We ran HSE06 on Zn on Ga's site in InGaZnO4 in P2/m (Ga and Zn ordered in rows, charge 0, spin 1/2, about Cs symmetry, nucleus: O with 1 Zn at 2.00 Å and 3 In at 2.16 to 2.17 Å, 2.89 Å from the atom with the most spin, mean of 2 alike) and found that its ¹⁷O A-tensor eigenvalue of smallest magnitude is 1.90 MHz, its intermediate-magnitude principal value of the ¹⁷O hyperfine tensor is 2.07 MHz, its largest-magnitude principal value of the ¹⁷O hyperfine tensor is -12.7 MHz and its core correction A1c to the ¹⁷O Fermi-contact hyperfine coupling is 3.96 MHz.

We ran HSE06 on an yttrium-for-silicon substitution in alpha-quartz SiO2 in P3221 (charge +1, spin 1, about C1 symmetry, nucleus: O with 2 Si at 1.61 Å, 5.17 Å from the atom with the most spin) (remark: a lower, rearranged state exists) and found that its ¹⁷O A-tensor eigenvalue of smallest magnitude is 6.40 MHz, its intermediate-magnitude principal value of the ¹⁷O hyperfine tensor is 6.46 MHz, its largest-magnitude principal value of the ¹⁷O hyperfine tensor is -18.6 MHz and its core correction A1c to the ¹⁷O Fermi-contact hyperfine coupling is 6.88 MHz.

We ran HSE06 on a lanthanum-for-hafnium substitution in baddeleyite-type HfO2 (charge 0, spin 1/2, about C1 symmetry, nucleus: O with 1 O at 2.10 Å and 4 Hf at 2.19 to 2.46 Å, 2.1 Å from the atom with the most spin) and found that its ¹⁷O A-tensor eigenvalue of smallest magnitude is -1.17 MHz, its intermediate-magnitude principal value of the ¹⁷O hyperfine tensor is -2.19 MHz, its largest-magnitude principal value of the ¹⁷O hyperfine tensor is -222 MHz and its core correction A1c to the ¹⁷O Fermi-contact hyperfine coupling is 63.0 MHz.

When a germanium-for-aluminum substitution in α-Al2O3 (charge 0, spin 1/2, about C3 symmetry, nucleus: O with 4 Al at 1.84 to 1.99 Å, 4.18 Å from the atom with the most spin, mean of 3 alike) is calculated with HSE06 (remark: this charge is never the stable one), the ¹⁷O A-tensor eigenvalue of smallest magnitude is -4.95 MHz, the intermediate-magnitude principal value of the ¹⁷O hyperfine tensor is -5.01 MHz, the largest-magnitude principal value of the ¹⁷O hyperfine tensor is -7.46 MHz and the core correction A1c to the ¹⁷O Fermi-contact hyperfine coupling is 0.48 MHz.

When a zinc vacancy defect complexed with an indium-for-zinc substitution in B4 ZnO (charge +1, spin 1, about Cs symmetry, nucleus: O with 3 Zn at 1.91 to 1.94 Å, 3.56 Å from the atom with the most spin) is calculated with HSE06, the ¹⁷O A-tensor eigenvalue of smallest magnitude is -0.06 MHz, the intermediate-magnitude principal value of the ¹⁷O hyperfine tensor is -0.60 MHz, the largest-magnitude principal value of the ¹⁷O hyperfine tensor is -5.82 MHz and the core correction A1c to the ¹⁷O Fermi-contact hyperfine coupling is 1.70 MHz.

We ran HSE06 on an antimony-for-zirconium substitution in monoclinic ZrO2 (charge 0, spin 1/2, about C1 symmetry, nucleus: O with 3 Zr at 2.16 to 2.28 Å and 1 Sb at 2.23 Å, 2.23 Å from the atom with the most spin) (remark: this charge is never the stable one) and found that its ¹⁷O A-tensor eigenvalue of smallest magnitude is -34.4 MHz, its intermediate-magnitude principal value of the ¹⁷O hyperfine tensor is -34.6 MHz, its largest-magnitude principal value of the ¹⁷O hyperfine tensor is -77.5 MHz and its core correction A1c to the ¹⁷O Fermi-contact hyperfine coupling is 11.5 MHz.

We ran HSE06 on a gallium vacancy defect complexed with an aluminum-for-gallium substitution in β-Ga2O3 in C2/m (charge -1, spin 1, on the Ga site with 4 O at a mean 1.84 Å and the Ga site with 4 O at a mean 1.84 Å, about C2h symmetry, nucleus: O with 2 Ga at 1.97 Å, with the most spin, mean of 2 alike) and found that its ¹⁷O A-tensor eigenvalue of smallest magnitude is 43.2 MHz, its intermediate-magnitude principal value of the ¹⁷O hyperfine tensor is 44.4 MHz, its largest-magnitude principal value of the ¹⁷O hyperfine tensor is -159 MHz and its core correction A1c to the ¹⁷O Fermi-contact hyperfine coupling is 57.9 MHz.